[HSE06 hybrid DFT] RaPtCl6 (space group R-3m, rhombohedral), +1.5% equibiaxial strain in (0001), other strain components zero: calculated band gap = 3.09 eV
[r2SCAN meta-GGA] CsK2InBr4 (space group I4/mmm, tetragonal), at p = 1 GPa: calculated band gap = 2.74 eV